[HSE06] Ca13 Nb3 O36 Si8 (P1, No. 1): calculated direct gap E_g^dir = 2.07 eV
[r2SCAN] Ag1 Au2 Zn6 (C2/m, No. 12): ħω_p = 8.23 eV, RMS Fermi velocity = 13.3 ×10⁵ m/s, ρλ = 10.0 ×10⁻¹⁶ Ω m², smallest intraband plasma frequency = 7.74 eV, maximum plasma energy ħω_p = 8.51 eV, best-axis ρλ = 9.23 ×10⁻¹⁶ Ω m²
[r2SCAN] Ge1 Nb2 Ti1 (Cmcm, No. 63): Ge quadrupolar coupling constant C_Q (absolute value) = 23.3 MHz, frequency of the uppermost Ge NQR line = 3.64 MHz
[r²SCAN+U] Ca2 Mo1 Nb1 O6 (P21/c, No. 14): effective mass of holes in the b direction = 2.0 m_e, hole effective mass at 2 degrees from the crystallographic a direction = 3.4 m_e, hole effective mass at 2 degrees from the direction perpendicular to the ab plane = 30 m_e
[r2SCAN] Bi1 O6 Sr3 (R-3, No. 148): T_C = 83 K, mean-field critical temperature = 115 K, Weiss constant θ = 115 K, bandwidth of spin-wave excitations = 525 meV
[r2SCAN] Co3 Fe2 Ga1 (P-3m1, No. 164): mean atomic volume = 11.4 A^3/atom
[HSE06] Br1 Hg1 Rb2 (Cmcm, No. 63): calculated E_g (with SOC) = 0.00 eV
[r2SCAN] LiCa2Si3 (Pnnm): absorption cross section per unit volume of a small sphere in water from 400 to 700 nm = 11 μm²/μm³, absorption cross section per unit volume of a small sphere in water from 700 to 1350 nm = 6.6 μm²/μm³